Computed values

In2GaAs2Sb (space group Imm2, no. 44) | PBEsol | ΔH_f -0.18 eV/atom
Hf3ZrSe6S2, 2D form | PBEsol (remark: doubtful: it includes the strain energy of another functional's geometry) | ΔH_f -1.38 eV/atom